RPBE//rev-vdW-DF2 predicts that the reaction CHCC* → CH* + C2* on Ni-terminated δ-Ni2Si(100) (axes b < a < c) has an activation barrier relative to the adsorbed reactant of 1.51 eV.
rev-vdW-DF2 predicts that the reaction Al(CH3)3* → Al(CH3)2* + CH3* on W(110) (remark: this method missed its lab check; the saddle is mainly another motion than the bond's breaking) has an activation barrier relative to the adsorbed reactant of 0.05 eV and an apparent activation energy relative to the gas-phase reactant of -1.83 eV.
rev-vdW-DF2 predicts that the elementary step CHCHO* + * → C2H2* + O* on Ir(111) (remark: this method missed its lab check) has an activation barrier relative to the adsorbed reactant of 1.37 eV.
rev-vdW-DF2 gives the reaction SiH3OH* → SiH3* + OH* on Si-terminated Mo5Si3(110) (remark: this method missed its lab check) an activation barrier relative to the adsorbed reactant of 1.19 eV and an apparent activation energy relative to the gas-phase reactant of -0.17 eV.
RPBE//rev-vdW-DF2 gives HCOO(a) → CO2(a) + H(a) on the Rh(111) surface with a preadsorbed fluorine density of 11.9 atoms/nm² (periodic surface cell of 1.01 square nanometres) (remark: the barrier may be too high, as the path starts above the reactants' lowest state; the saddle is mainly another motion than the bond's breaking) an activation barrier relative to the adsorbed reactant of 0.78 eV and an E_TS − E(separately adsorbed products) of 1.69 eV.
optB88-vdW//rev-vdW-DF2 gives surface-mediated loss of the CH3C(CH2)CH3 ligand, Cu(CH3C(CH2)CH3)* → Cu* + CH3C(CH2)CH3*, on Al-terminated θ-CuAl2(001) (remark: the same calculation in rev-vdW-DF2 missed its lab check; the saddle has no imaginary mode on a rigid slab; the saddle is mainly another motion than the bond's breaking) an activation barrier relative to the adsorbed reactant of 0.79 eV.
optB88-vdW//rev-vdW-DF2 predicts that *Al(N(CH3)2)3Cl → *Al(N(CH3)2)3 + *Cl on Al3Sc(111) (Al/Sc termination) (remark: the same calculation in rev-vdW-DF2 missed its lab check) has an activation barrier relative to the adsorbed reactant of 0.72 eV.
RPBE//rev-vdW-DF2 gives dissociation of adsorbed Ru(CH3C(O)CHC(CH2)O) into Ru* and CH3C(O)CHC(CH2)O* on Ru(0001) an activation barrier relative to the adsorbed reactant of 0.55 eV.
rev-vdW-DF2 gives the reaction Si(CH3)(N(C(CH3)(NCH3))(CH3))* → Me-amd* + SiCH3* on Cu(111) (Me-amd: N,N'-dimethylacetamidinate) (remark: this method missed its lab check) an activation barrier relative to the adsorbed reactant of 0.46 eV.
RPBE//rev-vdW-DF2 gives cleavage of iodine from surface-bound SiIOH, with SiOH and I both staying adsorbed, on tetragonal MoSi2(112) terminated by silicon an activation barrier relative to the adsorbed reactant of 0.12 eV.
rev-vdW-DF2 predicts that the reaction cyclo[CH(SiCl3)CHCHCHCH]* → cyclo[CH(SiCl2)CHCHCHCH]* + Cl* on Si-terminated TiSi(210) (axes b < c < a) (remark: this method missed its lab check) has an activation barrier relative to the adsorbed reactant of 0.63 eV and an apparent activation energy relative to the gas-phase reactant of -0.39 eV.
optB88-vdW//rev-vdW-DF2 gives the reaction CoCp(CO)* → Co(Cp)* + CO* on Co/Si-terminated CoSi(100) (remark: the same calculation in rev-vdW-DF2 missed its lab check) an activation barrier relative to the adsorbed reactant of 0.20 eV.
RPBE//rev-vdW-DF2 gives the reaction Al(CH3CH(CH2)CH3)(dmap)* → Al(dmap)* + CH3CH(CH2)CH3* on Al/Ni-terminated NiAl(110) (dmap: 1-dimethylamino-2-propoxide) an activation barrier relative to the adsorbed reactant of 1.21 eV.
rev-vdW-DF2 predicts that the surface reaction SiCl2I* → SiCl2* + I* on the Si-terminated MnP-type RhSi(011) surface (axes b < a < c) (remark: this method missed its lab check) has an activation barrier relative to the adsorbed reactant of 0.01 eV.
r2SCAN+rVV10//rev-vdW-DF2 gives CH3C(C)(CH2)NH2* dissociation into CH3C(C)NH2* and CH2* on Co(0001) (remark: the same calculation in rev-vdW-DF2 missed its lab check) an activation barrier relative to the adsorbed reactant of 0.43 eV.
optB88-vdW//rev-vdW-DF2 predicts that cleavage of chlorine from surface-bound SiCl3CH3, with SiCl2CH3 and Cl both staying adsorbed, on tetragonal WSi2(112) terminated by silicon (remark: the same calculation in rev-vdW-DF2 missed its lab check) has an activation barrier relative to the adsorbed reactant of 0.66 eV and an apparent activation energy relative to the gas-phase reactant of 0.11 eV.
optB88-vdW//rev-vdW-DF2 gives the elementary step SiCl4* + * → SiCl3* + Cl* on Mo(321) (remark: the same calculation in rev-vdW-DF2 missed its lab check; further bonds break past the saddle) an activation barrier relative to the adsorbed reactant of 0.02 eV and an apparent activation energy relative to the gas-phase reactant of -0.84 eV.
rev-vdW-DF2 predicts that CH3CH2CHC* → CH3CHCHC* + H* on the Si-terminated Mo3Si(110) surface (remark: this method missed its lab check) has an activation barrier relative to the adsorbed reactant of 1.01 eV.
rev-vdW-DF2 predicts that the reaction SiHBr2* → SiBr2* + H* on Si-terminated C49-TiSi2(021) (axes a < c < b) (remark: this method missed its lab check) has an activation barrier relative to the adsorbed reactant of 0.41 eV.
optB88-vdW//rev-vdW-DF2 predicts that Al(N(CH3)2)Cl* → Al(N(CH3)2)* + Cl* on the Al-terminated γ-TiAl(110) surface (remark: the same calculation in rev-vdW-DF2 missed its lab check; the top lies below the separated reactants or products) has an activation barrier relative to the adsorbed reactant of 0.83 eV.
RPBE//rev-vdW-DF2 predicts that the reaction cyclo[C(CH2CH3)(SiCl2)CHCHCHCH]* → cyclo[C(CH2CH3)(SiCl)CHCHCHCH]* + Cl* on Si-terminated NiSi2(111) has an activation barrier relative to the adsorbed reactant of 0.88 eV.
r2SCAN+rVV10//rev-vdW-DF2 gives the reaction SiH2N(CH3)2* → N(CH3)2* + SiH2* on Si-terminated HfSi(210) (axes b < c < a) (remark: the same calculation in rev-vdW-DF2 missed its lab check) an activation barrier relative to the adsorbed reactant of 1.03 eV.
rev-vdW-DF2 gives the reaction Ta(CH3O)* → Ta* + CH3O* on N-terminated ε-TaN(10-11) (remark: this method missed its lab check) an activation barrier relative to the adsorbed reactant of 1.24 eV.
RPBE//rev-vdW-DF2 gives the dissociation step *Ti(HBr)(NH2)Br → *Ti(NH2)Br + *HBr on the (100) facet of TiN terminated by both N and Ti (remark: freeing the products takes more than this barrier; a reactant or product has no intact minimum) an activation barrier relative to the adsorbed reactant of 0.06 eV.